Computed values

Task: estimate the r2SCAN+rVV10 with HSE06 band edges result for a vacancy on the Al sublattice (VAl) in In3AlSb4 (space group P-43m) (optimal growth conditions for forming the defect).
Answer: formation energy (charge +3, Fermi level at VBM) 2.18 eV, formation energy (charge +2, Fermi level at VBM) 2.29 eV, formation energy (charge +1, Fermi level at VBM) 1.88 eV, formation energy (charge 0, Fermi level at VBM) 2.53 eV, formation energy (charge -1, Fermi level at VBM) 2.79 eV and formation energy (charge -2, Fermi level at VBM) 3.16 eV

Q: What does r2SCAN+rVV10 with HSE06 band edges give for a Br-on-Cl substitution (BrCl) in C11H16Cl3N5Pd (space group P-1) (2i site at (0.28, 0.17, 0.53), in equilibrium with the host's decomposition products)?
A: The formation energy (charge 0, Fermi level at VBM) is -0.02 eV.

Task: estimate the r2SCAN with HSE06 band edges result for a La-on-Ba substitution (LaBa) in Ba2Ge (space group Pnma) (4c site (0.15, 0.25, 0.58), most favorable growth conditions for this defect) (remark: further charges may be stable).
Answer: formation energy (charge +1, Fermi level at VBM) -0.35 eV and formation energy (charge 0, Fermi level at VBM) -0.05 eV

Task: estimate the r2SCAN+rVV10 with HSE06 band edges result for a Li-on-Cd substitution (LiCd) in stannite Ag2CdGeSe4 (optimal growth conditions for forming the defect).
Answer: formation energy (charge 0, Fermi level at VBM) 0.62 eV and formation energy (charge -1, Fermi level at VBM) 0.68 eV